Calculated properties

Calculations on HPbSeCl (C2/m, No. 12) ((001) biaxial strain, ε_∥ = +3%, ε_⊥ = 0) with rVV10 yield an E_strained − E_unstrained of 5.757 meV atom⁻¹ and an average in-plane stress (σ_xx + σ_yy)/2 (tensile > 0) of 1.109 GPa.

With N12-SX, we obtain for In3GaSe2S2 (R3m, No. 160) (ε_biax = -1% in the (0001) plane) a calculated electronic band gap of 1.8 eV.

Calculations on Fe3N2 (I4/mmm) (+0.75% uniaxial strain along [100]) with DFT-PBEsol (remark: not the ground state) yield a magnetization M of 0.0 μ_B/atom.

Calculations on NiAgC4N4 (Cmcm) with BEEF-vdW (remark: doubtful: it relaxed to a cell whose proportions differ from the given one's by over 8%) yield a highest spin moment of any atom of 0.475 Bohr magnetons.